First-principles data

| compound | case | method | remark | a_iso for ⁶⁹Ga [MHz] | ⁶⁹Ga principal hyperfine coupling (smallest in magnitude) [MHz] | ⁶⁹Ga hyperfine coupling Ayy (intermediate-magnitude principal value) [MHz] | principal value of A(⁶⁹Ga) with the largest magnitude [MHz] |
|---|---|---|---|---|---|---|---|
| amorphous In-Ga-Zn-O (In:Ga:Zn = 1:2:1) | Ga atom (neighbours O at 1.83, 1.89 and 1.90 Å; H at 1.58 Å; nearest metal Zn at 3.04 Å; 1.58 Å from the defect) at an O vacancy holding one H (charge 0; as H on metal; the missing O was bonded to 2 Ga and 1 Zn; nearest metals Ga at 1.7 Å, Ga at 1.9 Å, Zn at 2.6 Å, Ga at 3.0 Å and Ga at 3.2 Å) | r2SCAN | not checked against measurements; a learned potential made the glass; it may ionize in a larger cell; this method's Ga and In couplings were 30 to 70% too small in two measured radicals; the isotropic part lacks core polarization; this form is never the stable one in HSE06 | 574 | 555 | 556 | 611 |
| a-Ga-Zn-O (cation ratio Ga:Zn = 5:1) | Ga atom (neighbours O at 1.83, 1.85, 1.86 and 1.89 Å; nearest metal Zn at 3.12 Å; 2.65 Å from the defect) at interstitial H (charge 0; as unbonded H; nearest metals Zn at 2.4 Å, Ga at 2.6 Å, Ga at 2.7 Å, Ga at 2.7 Å and Ga at 2.8 Å) | LAK on r2SCAN geometries | a learned potential made the glass; the isotropic part lacks core polarization; this form is never the stable one in HSE06 | -38.5 | -37.0 | -38.4 | -40.1 |
| a-Ga-Zn-O (cation ratio Ga:Zn = 1:1) | Ga atom (neighbours O at 1.84, 1.85, 1.89 and 1.94 Å; nearest metal Zn at 3.00 Å; 4.5 Å from the defect) at an O vacancy holding one H (charge 0; as H on metal; the missing O was bonded to 1 Ga and 3 Zn; nearest metals Zn at 1.9 Å, Zn at 2.1 Å, Ga at 2.1 Å, Zn at 3.0 Å and Ga at 3.3 Å) | HSE06 on r2SCAN geometries | not checked against measurements; a learned potential made the glass; the structure isn't a minimum in HSE06; it may ionize in a larger cell; this method's Ga and In couplings were 30 to 70% too small in two measured radicals; the isotropic part lacks core polarization; this form is never the stable one in HSE06 | 138 | 138 | 138 | 140 |
| a-In-Ga-O (cation ratio In:Ga = 1:1) | Ga atom (neighbours O at 1.84, 1.90 and 1.91 Å; nearest metal In at 3.06 Å; 2.83 Å from the defect) with the most spin in its sphere at an O vacancy holding one H (charge 0; as H on metal; the missing O was bonded to 1 In and 2 Ga; nearest metals Ga at 1.8 Å, In at 2.1 Å, Ga at 2.8 Å, In at 3.5 Å and Ga at 3.7 Å) | r2SCAN | not checked against measurements; a learned potential made the glass; it may ionize in a larger cell; this method's Ga and In couplings were 30 to 70% too small in two measured radicals; the isotropic part lacks core polarization; this form is never the stable one in HSE06 | 3490 | 3412 | 3414 | 3645 |